[PBEsol] TiNbSi2(100) slab (#71), 3.6 Å slab: density of states within about 0.2 eV of the Fermi energy = 1.135 states/eV per atom
[PBEsol] NiFe (#12): shortest interatomic distance = 2.459 Å
[PBE+D3(BJ)] Hf3TiSe8 (C2/m), sheet, 1 layer: cleavage energy E_cl = 0.45 J/m^2
[HSE06] β-Si3N4, carbon on the nitrogen site (site 1 of 2), sublattice concentration 1/16: theoretical width of the largest electronic gap close to E_F = 2.421 eV, theoretical HOMO-LUMO energy gap ΔE_HL = 1.915 eV, total spin magnetic moment of the cell = 1 μB, largest single-site spin moment (m_max) = 0.386 μB; vs experiment: undoped Si3N4 (amorphous): band gap 5.0 eV (stoichiometric)
[HSE06@PBE] WMoSe3Te (#31), 2D sheet, 1L nanosheet (remark: doubtful): E_vac − E_VBM = 5.38 eV
[PBEsol] Zn2Sn2GeO8 (#12): formation energy from the elements = -1.56 eV per atom
[r2SCAN] RbAu4In6 (#187), neutral antisite gold on the indium sublattice (4-fold site), periodic cell with 33 atoms (remark: doubtful): density of states within about 0.4 eV of the Fermi energy = 0.308 states/eV per atom
[PBEsol] Ga3AsSb2 (P3m1), (11-20) surface, 4.2 Å film: γ_surf = 0.47 J/m^2